Compound, Symmetry, System, Theory, Remark, Maximum S²σ/τ at 300 K [×10¹⁰ W/(m K² s)], Maximum S²σ/τ at 600 K [×10¹⁰ W/(m K² s)], Maximum S²σ/τ at 900 K [×10¹⁰ W/(m K² s)]
Sn2SiF8, C2/m, hole transport, HSE06 + spin-orbit coupling, -, 19, 23, 22
AuTe2Cl, Cmcm, conduction electrons, r2SCAN + spin-orbit coupling, "The undoped crystal's own electrons and holes change the coefficient by 10 μV/K or more up to 10²⁰ per cm³ at 300 K, up to 10²¹ at 600 K and up to 10²¹ at 900 K, and the second set's often at heavier doping and lower temperature too. Those values hang on the overlap, and on giving electrons and holes the same relaxation time. r2SCAN can close a real gap. HSE06 gives these bands no gap", 18, 44, 60
Bi2Hg3S2Cl8, C2/m, hole transport, r2SCAN + spin-orbit coupling, -, 11, 12, 13
C8H16Au2N8Zn, C2/m, conduction electrons, HSE06 + spin-orbit coupling, -, 19, 35, 44